Calculated properties

Within r2SCAN meta-GGA, tetragonal Na2LiMg2In3 in #115 is found to have a K0 of 33 GPa.
Within r²SCAN+rVV10, tetragonal Cs2AuH2I(210) in #123 is found to have a surface energy γ of 0.27 J/m^2.
When MgO (Fm-3m) is measured, the cohesive energy is 242 kcal/mol (heat of vaporization). When MgO (magnesia, Fm-3m) is measured, the density is 3.58 g/cm³. zinc-blende MgO was studied in r2SCAN meta-GGA, where its volumetric mass density equals 2.82 g/cm3, its energy above the convex hull of competing phases equals 151 meV atom⁻¹ and its cohesive energy Ec equals 5.10 eV per atom.
When ZnTiO3 (R-3) is measured, the band gap is 3.06 eV and the density is 5.16 g/cm³. monoclinic ZnTiO3 in #14 was studied in r²SCANh, where its theoretical minimum direct band gap equals 4.15 eV, its volumetric mass density equals 5.34 g/cm3 and its energy above the convex hull of competing phases equals 68 meV atom⁻¹.